Computed values

Within r²SCAN, Ag2AlInS2Se2 (C2, #5) is found to have a largest eigenvalue of κ_lat (r2SCAN, phonon BTE, T = 300 K) of 0.63 W/(m·K).

K2BaO2 (P-3m1) was studied in r2SCAN, harmonic, where its min. optical phonon freq. at Γ (DFT-r2SCAN, neg. if imag.) equals 62 cm⁻¹, its frequency of the top phonon branch at Γ at the r2SCAN level, ignoring LO-TO splitting equals 344 cm⁻¹, its ω_min at cell-doubling q-points (r2SCAN, negative if imaginary) equals 12 cm⁻¹, its r²SCAN minimum phonon frequency (negative if imaginary, otherwise set to 0) equals 0 cm⁻¹, its maximum phonon frequency (r2SCAN) equals 400 cm⁻¹ and its average phonon frequency (r2SCAN) equals 167 cm⁻¹.

Within r²SCAN, GaPO4 (I-4) is found to have a formation enthalpy of -2.30 eV/atom. Measurements on GaPO4 (trigonal, P3121) find a formation enthalpy of -1413 kJ/mol.

Within r2SCAN, for the best-conducting or the mean polarisation, Be3Pd2Rh (P4/mmm, #123) (remark: above a zero of ε1 at 1.27 eV that is too damped to count) is found to have a lowest plasmon energy for the most conductive or the average polarisation of 16.14 eV.